Relaxed structures from a DFT study of the ligand transfer F* + SOCl2 → Cl* + SOFCl, which hands Cl to a top In atom (originally bonded to 3 O and 3 F) on fluorinated bixbyite In2O3(111), with 3.4 F per nm²

They can include metastable forms and reference structures, such as a clean host or a free molecule. Learned potentials proposed many of the starting structures, and made any amorphous part.

A slab (Cl2F12In48O67S), relaxed in r2SCAN+rVV10 with the first 43 atoms held:
130
Lattice="14.3236 0 0 -7.1618 12.4046 0 0 0 25" pbc="T T F"
F 4.151 0.143 6.001
F 12.12 3.526 6
F 5.206 8.733 6
F -0.077 6.39 6.285
F 1.662 9.144 6.285
F -1.592 9.274 6.285
O 3.451 6.006 6.653
O -3.689 6.41 6.653
O 0.23 12.391 6.653
O 8.844 3.03 6.839
O 5.36 3.228 6.839
O 7.274 6.145 6.839
O 10.521 0.148 6.889
O 2.026 3.216 6.889
O 8.93 9.039 6.889
In -1.907 5.341 7.19
In 3.485 8.084 7.189
In -1.586 11.382 7.19
In 3.672 1.929 7.34
In 7.034 1.99 7.258
In 10.812 2.217 7.339
In 9.079 5.097 7.258
In 5.366 5.315 7.258
In 6.993 8.256 7.339
In -0.003 8.269 7.433
In 1.715 5.209 7.535
In -3.512 8.311 7.536
In 1.789 11.287 7.535
In 0.351 2.24 7.654
In -5.401 10.977 7.654
In 5.042 11.591 7.654
O 1.878 0.639 7.798
O 12.827 1.309 7.797
O 6.772 10.455 7.797
O -0.246 4.362 8.107
O 3.502 10.012 8.106
O -3.265 10.432 8.107
O 5.278 0.785 8.201
O 11.001 4.179 8.202
O 5.2 7.438 8.201
O -1.668 7.31 8.318
O 1.661 7.307 8.317
O -0.001 10.191 8.318
O 7.311 2.248 9.326
O 5.449 4.946 9.326
O 8.714 5.208 9.325
O 10.556 1.844 9.53
O 3.476 2.337 9.537
O 7.444 8.223 9.539
O 1.936 4.873 9.702
O -3.913 8.293 9.71
O 1.969 11.642 9.707
O 0.294 2.018 9.836
O -5.559 11.138 9.839
O 5.26 11.647 9.836
In 2.056 0.867 10.163
In 5.418 1.293 10.202
In 12.539 1.351 10.151
In 10.496 4.047 10.206
In 5.564 7.069 10.208
In 6.885 10.189 10.166
In 0 4.14 10.309
In -3.58 10.332 10.324
In 3.571 10.336 10.318
In 7.159 4.135 10.365
In 8.76 1.205 10.451
In 3.822 4.218 10.455
In 1.781 6.922 10.47
In 8.898 6.981 10.458
In -2.065 7.398 10.475
In 0.268 10.485 10.476
O -0.295 6.248 10.775
O 1.887 9.028 10.796
O -1.609 9.545 10.803
O -1.926 3.393 10.933
O 5.187 9.048 10.937
O -3.26 12.378 10.936
O 6.875 0.05 11.113
O 10.831 5.925 11.115
O 3.761 6.428 11.117
O 5.598 3.042 11.377
O 8.885 3.323 11.374
O 6.992 6.03 11.376
O 1.659 0.95 12.322
O 12.639 0.955 12.292
O 7.179 10.489 12.327
O 9.13 0.843 12.45
O 0.263 3.94 12.502
O 3.329 4.082 12.454
O 9.026 7.468 12.46
O -3.896 10.23 12.543
O 3.614 10.653 12.528
O 1.49 6.966 12.812
O -1.891 7.607 12.767
O 0.376 10.222 12.854
In -0.356 6.039 12.963
In 2.108 9.073 12.988
In -1.778 9.671 13.008
In -1.702 3.061 13.103
In 5.366 9.393 13.103
In -3.626 12.378 13.097
In 14.289 0.017 13.18
In 7.326 0.038 13.283
In 3.506 6.044 13.311
In 10.65 6.327 13.313
In 10.831 0.182 13.445
In 1.896 2.935 13.438
In 8.967 2.957 13.455
In 5.245 3.174 13.457
In 7.279 6.268 13.456
In 8.751 9.253 13.469
O 3.811 8.108 13.737
O -2.014 5.051 13.753
O -1.76 11.648 13.753
O 7.058 2.125 13.868
O 8.963 5.045 13.872
O 5.463 5.233 13.876
O 3.673 1.867 14.008
O 10.89 2.255 14.005
O 6.914 8.281 14.003
F 0.002 1.942 14.311
F 5.447 11.517 14.336
F 2.186 4.757 14.64
F -4.118 8.076 14.641
F 1.917 11.982 14.671
Cl -5.549 11.431 14.961
O -1.153 9.145 15.336
Cl 1.638 8.992 15.889
S -0.173 10.071 15.863
F -0.393 10.023 17.433

A slab (Cl2F12In48O67S), relaxed in r2SCAN+rVV10 with the first 43 atoms held:
130
Lattice="14.3236 0 0 -7.1618 12.4046 0 0 0 25" pbc="T T F"
F 4.151 0.143 6.001
F 12.12 3.526 6
F 5.206 8.733 6
F -0.077 6.39 6.285
F 1.662 9.144 6.285
F -1.592 9.274 6.285
O 3.451 6.006 6.653
O -3.689 6.41 6.653
O 0.23 12.391 6.653
O 8.844 3.03 6.839
O 5.36 3.228 6.839
O 7.274 6.145 6.839
O 10.521 0.148 6.889
O 2.026 3.216 6.889
O 8.93 9.039 6.889
In -1.907 5.341 7.19
In 3.485 8.084 7.189
In -1.586 11.382 7.19
In 3.672 1.929 7.34
In 7.034 1.99 7.258
In 10.812 2.217 7.339
In 9.079 5.097 7.258
In 5.366 5.315 7.258
In 6.993 8.256 7.339
In -0.003 8.269 7.433
In 1.715 5.209 7.535
In -3.512 8.311 7.536
In 1.789 11.287 7.535
In 0.351 2.24 7.654
In -5.401 10.977 7.654
In 5.042 11.591 7.654
O 1.878 0.639 7.798
O 12.827 1.309 7.797
O 6.772 10.455 7.797
O -0.246 4.362 8.107
O 3.502 10.012 8.106
O -3.265 10.432 8.107
O 5.278 0.785 8.201
O 11.001 4.179 8.202
O 5.2 7.438 8.201
O -1.668 7.31 8.318
O 1.661 7.307 8.317
O -0.001 10.191 8.318
O 7.31 2.249 9.326
O 5.446 4.947 9.327
O 8.713 5.209 9.324
O 10.558 1.841 9.537
O 3.478 2.34 9.533
O 7.443 8.222 9.538
O 1.935 4.871 9.703
O -3.91 8.292 9.706
O 1.969 11.644 9.71
O 0.291 2.017 9.835
O -5.559 11.135 9.839
O 5.262 11.648 9.838
In 2.06 0.866 10.15
In 5.413 1.293 10.204
In 12.541 1.345 10.169
In 10.496 4.046 10.207
In 5.562 7.064 10.206
In 6.883 10.187 10.162
In 0 4.137 10.312
In -3.57 10.332 10.316
In 3.573 10.342 10.321
In 7.157 4.136 10.364
In 8.757 1.208 10.454
In 3.821 4.218 10.459
In 1.779 6.922 10.469
In 8.899 6.981 10.457
In -2.064 7.396 10.472
In 0.27 10.489 10.476
O -0.294 6.244 10.777
O 1.895 9.03 10.794
O -1.598 9.539 10.799
O -1.927 3.384 10.939
O 5.181 9.04 10.935
O -3.261 12.375 10.933
O 6.874 0.054 11.113
O 10.832 5.923 11.113
O 3.758 6.424 11.121
O 5.595 3.045 11.377
O 8.881 3.328 11.374
O 6.992 6.033 11.378
O 12.654 0.941 12.329
O 1.671 0.979 12.294
O 7.152 10.493 12.32
O 9.114 0.849 12.457
O 0.257 3.939 12.511
O 3.329 4.081 12.46
O 9.028 7.482 12.454
O -3.875 10.211 12.516
O 3.641 10.67 12.54
O 1.483 6.972 12.818
O -1.896 7.605 12.762
O 0.383 10.226 12.844
In -0.36 6.04 12.968
In 2.113 9.078 12.978
In -1.771 9.665 13.008
In -1.704 3.064 13.106
In 5.365 9.356 13.097
In -3.656 12.354 13.101
In 0.031 0.021 13.179
In 7.304 0.046 13.288
In 3.498 6.044 13.318
In 10.648 6.345 13.309
In 1.899 2.935 13.445
In 8.752 9.296 13.438
In 10.801 0.205 13.466
In 8.951 2.978 13.454
In 5.232 3.175 13.456
In 7.282 6.279 13.456
O 3.795 8.108 13.74
O -2.021 5.056 13.754
O -1.774 11.636 13.756
O 7.048 2.136 13.871
O 8.963 5.063 13.876
O 5.463 5.239 13.873
O 3.669 1.849 14.009
O 10.874 2.284 13.995
O 6.937 8.293 14.008
F 0.083 1.929 14.333
F -5.491 11.428 14.315
F 2.189 4.759 14.644
F -4.129 8.147 14.629
F 1.873 11.982 14.677
Cl 5.504 11.5 14.961
O -1.013 9.051 15.287
F 1.397 9.197 15.515
S -0.016 9.974 15.795
Cl 0.028 9.697 17.821
